First-principles data

Crystal	Symmetry	System	Method	Remark	Result
(110) NaBi surface	#123	d$_{slab}$ = 12.2 Å	optB88-vdW	-	density of states within about 0.2 eV of the Fermi level 0.584 states/eV per atom
B2 AgCd	-	-	DFT-PBEsol	-	density of states within about 0.2 eV of the Fermi level 0.254 states/eV per atom; mean Fermi velocity 15.13 10⁵ m/s
HfSTe	#156	2D sheet, 2L	vdW-DF-C09	-	density of states within about 0.2 eV of the Fermi level 0.216 states/eV per atom
(100) HfSiO surface	#129	d$_{slab}$ = 6.5 Å	rev-vdW-DF2	doubtful	density of states within about 0.2 eV of the Fermi level 0.174 states/eV per atom